Within HSE06 on r2SCAN+rVV10 geometries, a freestanding (010)-oriented nonpolar Pbcn HfO2 thin film with a thickness of 8 cation layers (hkl relative to a 4.9 Å × 5.7 Å × 5.2 Å cell, unpassivated) (remark: not checked against measurements; the k-mesh can miss a band edge) is found to have an average bulk-based EA of the two surfaces of 2.04 eV. a freestanding (100)-oriented antipolar Pbca ZrO2 thin film with a thickness of 6 cation layers (top and bottom surfaces each with 1 HF added per 27 Å², Miller indices of the 10.1 × 5.3 × 5.1 Å cell) was studied in one-shot HSE06 on r2SCAN+rVV10 orbitals and geometries (remark: not checked against measurements; sensitive to the arrangement of H; the k-mesh can miss a band edge), where its average bulk-based EA of the two surfaces equals 3.50 eV. Within one-shot HSE06 on r2SCAN+rVV10 orbitals and geometries, a free-standing (110) film of 8 cation layers cut from polar orthorhombic (Pca21) Hf0.5Zr0.5O2 (polar axis c, Hf and Zr in alternate planes, with 3 NH3 taken up on each face per 37 Å² cell) (remark: not checked against measurements; some molecules are loosely bound and turn easily; sensitive to the arrangement of H; the k-mesh can miss a band edge) is found to have an average bulk-based EA of the two surfaces of 0.35 eV.